{"formula": "Y5AgAu4", "sg": "P4/mmm", "xc": "DFT-r2SCAN", "density of states at the Fermi level [per eV per atom]": 0.52}
{"formula": "InGaTe", "sg": "P3m1", "xc": "r²SCAN+rVV10", "density of states at the Fermi level [per eV per atom]": 0.29}
{"formula": "Hf2Cu3Ag", "sg": "P4mm", "xc": "DFT-r2SCAN", "density of states at the Fermi level [per eV per atom]": 0.37}
{"formula": "TbSb", "sg": "Fm-3m", "xc": "r²SCAN+rVV10", "density of states at the Fermi level [per eV per atom]": 0.12}